First-principles data

Y3AlN in Pm-3m, In substituting for Al, 1 in 8 by HISS -> density of states within about 0.4 eV of the Fermi energy 0.341 states/eV per atom
YScPd2 in Fm-3m, #225, neutral palladium-on-yttrium antisite (PdY), periodic cell with 32 atoms by OFR2 -> density of states within about 0.4 eV of the Fermi energy 0.624 states/eV per atom
ScGa2AlO6 in C2/c by LDA (remark: doubtful: it includes the strain energy of another functional's geometry) -> heat of formation -2.85 eV atom⁻¹
Hf2IrSi2 in P4/mbm, #127 by r2SCAN -> heat of formation -1.05 eV atom⁻¹